Crystal  Space group  System  Theory  Unit cell dimension a [Å]  Lattice parameter b [Å]  Cell length c [Å]  avg. dopant–NN distance (14 neighbors) [Å]  per-atom volume change ΔV/V_0 [%]
ordered Hf0.5Ti0.5Nb3  #65  W dopant on a Nb site (W_Nb) (next to 2 Hf, 10 Nb and 2 Ti), 1 of 24 replaced  r²SCAN  6.613  9.447  4.671  3.041  -0.367